| compound | symmetry | case | functional | remark | result | experiment |
|---|---|---|---|---|---|---|
| Si | - | Re_{Si} | r²SCAN with HSE06 band edges | spin-orbit coupling matters here, and is left out; less sure for a partly filled d or f shell | trap level Et − Ev (0/+) 0.13 eV; trap depth Ec − Et (0/+) 1.01 eV; trap level Et − Ev (−/0) 0.48 eV; trap depth Ec − Et (−/0) 0.66 eV | Si (Fd-3m): defect level below the conduction band = 0.35 eV (single crystal, for Re, donor, DLTS), defect level below the conduction band = 0.07 eV (single crystal, for Re, acceptor, DLTS) |
| beta-Si3N4 | P63/m | Se on N's site, on the N site with 3 Si neighbours at a mean 1.73 Å, net spin 1 μB at charge +2 and 0 μB at charge +1, in a metastable form at charge +1 | DD-r²SCAN | - | trap level Et − Ev (+/2+) 0.80 eV; trap depth Ec − Et (+/2+) 6.15 eV | - |
| ZnTe | F-43m | O on Te's site | G₀W₀@r²SCAN + r²SCAN+rVV10 relaxation energies | spin-orbit coupling matters here, and is left out; a charge may not be stable; not converged with the cell's size; not checked against measurements | trap level Et − Ev (−/0) 2.08 eV; trap level Et − Ev (2−/−) 1.99 eV | - |
| zinc-blende GeSi | F-43m | Y on Ge's site | r²SCAN with HSE06 band edges | not converged with the cell's size; less sure for a partly filled d or f shell; this method missed its lab check | trap level Et − Ev (−/0) 0.32 eV; trap depth Ec − Et (−/0) 0.77 eV | - |
| ZnInGaO4 | R3m, No. 160 | N_{i} | HSE06 | a lower state may be missing; the host's gap may be too narrow; this method missed its lab check | trap level Et − Ev (2+/3+) 1.04 eV; trap depth Ec − Et (2+/3+) 1.99 eV; trap level Et − Ev (+/2+) 1.48 eV; trap depth Ec − Et (+/2+) 1.56 eV; trap level Et − Ev (0/+) 2.22 eV; trap depth Ec − Et (0/+) 0.82 eV | - |
| Br_Se defect in a free-standing 2H-WSe2 monolayer | - | - | rev-vdW-DF2 | such values missed their lab check | trap level Et − Ev (0/+) 1.06 eV; trap depth Ec − Et (0/+) 0.54 eV; defect level ε(+1/0) with respect to the vacuum level -4.26 eV; trap level Et − Ev (−/0) 1.52 eV; trap depth Ec − Et (−/0) 0.08 eV; defect level ε(0/-1) with respect to the vacuum level -3.79 eV | - |
| YAl3N4 | Cm, No. 8 | Ru_{Y}, an ordered alloy | HSE06 | less sure for a partly filled d or f shell; a charge may not be stable; the host's gap may be too narrow | trap level Et − Ev (2−/−) 3.53 eV; trap depth Ec − Et (2−/−) 0.21 eV | - |
| InAl7N8 | Cm, No. 8 | Li_{i}, an ordered alloy | DD-RSH-CAM + a hydrogenic model with r²SCAN's band mass | a lower state may be missing; this method missed its lab check | trap level Et − Ev (0/+) 5.17 eV; trap depth Ec − Et (0/+) 0.05 eV | - |